Calculated properties

| formula | theory | remark | reaction threshold energy from thermochemistry at 0 K [eV] |
|---|---|---|---|
| gas-phase ion-pair process e⁻ + GeH$_3$(NCO) → GeH$_3$⁺ + NCO⁻ + e⁻ | PBE0-D3(BJ)//ωB97X-D3(BJ) | not checked against measurements | 8.71 |